LiNa4F5 (Immm, orthorhombic) | r²SCAN | shear modulus: 36 GPa | Young's modulus: 90 GPa
Ag2SiS3 (P21/c, monoclinic) | r²SCAN | shear modulus: 14 GPa | Young's modulus: 37 GPa
Li4V3OF11 (P1) | r2SCAN+U | shear modulus: 36 GPa | Young's modulus: 91 GPa
In3Zr3Hf2 (Immm, orthorhombic) | r²SCAN | shear modulus: 46 GPa | Young's modulus: 121 GPa
Co2TeO3F2 (Pnma, orthorhombic) | r2SCAN+U | shear modulus: 44 GPa | Young's modulus: 111 GPa
W2Si (Fddd, orthorhombic) | r²SCAN | shear modulus: 162 GPa | Young's modulus: 413 GPa
CuLi3B3O7 (P-1, triclinic) | r²SCAN | shear modulus: 33 GPa | Young's modulus: 84 GPa
SnRhSm (P-62m, hexagonal) | r²SCAN | shear modulus: 33 GPa | Young's modulus: 89 GPa
CuSc2Si2 (C2/m, monoclinic) | r²SCAN | shear modulus: 75 GPa | Young's modulus: 184 GPa
Sn3Ge (P-4m2, tetragonal) | r²SCAN | shear modulus: 29 GPa | Young's modulus: 73 GPa
Ag2O3 (Fdd2, orthorhombic) | r²SCAN | shear modulus: 39 GPa | Young's modulus: 102 GPa
PbInBa (P63/mmc, hexagonal) | r²SCAN | shear modulus: 20.3 GPa | Young's modulus: 50 GPa
MgCr2B2 (I4/mmm) | r²SCAN | shear modulus: 51.5 GPa | Young's modulus: 132 GPa
Ba3Br4Cl2 (P1, triclinic) | r²SCAN | shear modulus: 13 GPa | Young's modulus: 35 GPa
BaSF (C2/m, monoclinic) | r²SCAN | shear modulus: 23 GPa | Young's modulus: 60 GPa
V5O12 (P21/c) | r2SCAN+U | shear modulus: 34 GPa | Young's modulus: 83 GPa
MnSr2TeO6 (P21/c, monoclinic) | r2SCAN+U | shear modulus: 63 GPa | Young's modulus: 162 GPa
Hg5O4Cl2 (Ibam) | r2SCAN+rVV10 | shear modulus: 14 GPa | Young's modulus: 40 GPa
Ga3Ti5 (I4/mcm, tetragonal) | r²SCAN | shear modulus: 62 GPa | Young's modulus: 159 GPa
tetragonal Ni3Ta | r²SCAN | shear modulus: 105 GPa | Young's modulus: 274 GPa
Li4MgGe (P-3m1) | r²SCAN | shear modulus: 22 GPa | Young's modulus: 53 GPa
PbSr4O6 (R-3c, rhombohedral) | r²SCAN | shear modulus: 44 GPa | Young's modulus: 114 GPa
Au2Ni4Si7 (C2/m, monoclinic) | r²SCAN | shear modulus: 73 GPa | Young's modulus: 191 GPa
AcSb (Fm-3m, cubic) | r²SCAN | shear modulus: 31.8 GPa | Young's modulus: 79 GPa